Simulation summary

surface reaction MoOCl3_ads → MoOCl2_ads + Cl_ads on Mo(110) with 7.1 × 10¹⁴ cm⁻² of preadsorbed CH3, 1.12 nm² of surface per periodic cell by r2SCAN+rVV10//rev-vdW-DF2 (remark: the same calculation in rev-vdW-DF2 missed its lab check on clean surfaces' barriers; the barrier may be too high, as the path starts above the reactants' lowest state; the saddle has no imaginary mode on a rigid slab; the layer rearranges into a higher form than its reference, and a lower one may exist; an earlier saddle may be higher) -> energy of the transition state relative to the gas-phase reactant -1.99 eV, energy of the transition state less that on the clean surface, both relative to the gas 3.58 eV
surface reaction CH3CH(CH3)OH_ads → CH3C(CH3)OH_ads + H_ads on Ir(111) with 2.9 × 10¹⁴ cm⁻² of preadsorbed PF3, 1.03 nm² of surface per periodic cell by optB88-vdW//rev-vdW-DF2 (remark: the same calculation in rev-vdW-DF2 missed its lab check on clean surfaces' barriers; any barrier to entering the layer is left out) -> energy of the transition state relative to the gas-phase reactant -0.29 eV